First-principles data

r²SCAN run on (V_O + 2H) defect near the interface of SiO2 on the polar surfaces of GaN, SiO2/GaN interface #2 (N-polar, (000-1)), 1.4 Å on the amorphous SiO2 side (remark: one site in one model; includes a wider rearrangement of the stack; not checked against measurements) finished: binding energy (positive if bound) relative to 2 separate atoms of interstitial H 3.9 Å into the amorphous SiO2 (Fermi level at mid-gap of GaN) = -2.31 eV